Q: What does r2SCAN give for SrLa<sub>3</sub>Al<sub>4</sub>O<sub>12</sub> [P4/mmm, tetragonal]?
A: The energy above the lowest-energy combination of other phases is 22 meV atom⁻¹ and the density of states at the Fermi level is 0.42 per eV per atom.